First-principles data

compound & space group & method & Bader charge on H [e] \\
\hline
tetragonal Cu2 H5 K1 Zn1 & I4/mcm, No. 140 & r²SCAN & -0.44 \\
H$_{5}$Rb$_{3}$Zn & I4/mcm & r²SCAN & -0.60 \\